Computed values

## lithium gallate (LiGaO2) (P41212, no. 92)
HSE06@PBE results
calculated smallest direct gap: 5.052 eV
expt.: LiGaO2 (Pna21): band gap = 5.2 eV